First-principles data

| Compound | Theory | dTS(Al-I), breaking bond [angstrom] | TS imaginary mode frequency with a frozen slab (absolute value) [cm^-1] | net Bader charge of the adsorbate at the transition state [e] | Zero-point energy correction to the forward activation energy [eV] |
|---|---|---|---|---|---|
| the reaction AlCl2I* → AlCl2* + I* on Al-terminated NiAl(100) | rev-vdW-DF2 | 3.48 | 93 | -1.47 | -0.01 |